Simulation summary

r2SCAN predicts that TiIrSn [Cm] has a band-gap shift per unit pressure of 3.5 meV/GPa, a theoretical band gap volume deformation potential of -0.52 eV and a bulk modulus of elasticity of 151 GPa. r2SCAN predicts that Ag<sub>3</sub>HfF<sub>7</sub> [Cm] has a band-gap shift per unit pressure of -57.6 meV/GPa, a theoretical band gap volume deformation potential of 2.29 eV, a theoretical direct-gap volume deformation potential a<sub>V</sub> of 1.36 eV and a bulk modulus of elasticity of 39.7 GPa. r2SCAN gives half-Heusler ZrNiGe [F-43m] a band-gap shift per unit pressure of 7.6 meV/GPa, a theoretical band gap volume deformation potential of -1.13 eV, a theoretical direct-gap volume deformation potential a<sub>V</sub> of 0.37 eV and a bulk modulus of elasticity of 150 GPa. r2SCAN+U gives Zn<sub>3</sub>Al<sub>4</sub>Cr<sub>2</sub>O<sub>12</sub> [C2/m] a band-gap shift per unit pressure of 9.2 meV/GPa, a theoretical band gap volume deformation potential of -1.92 eV, a fractional change in magnetic moment per fractional change in volume of 0.15 and a bulk modulus of elasticity of 207 GPa.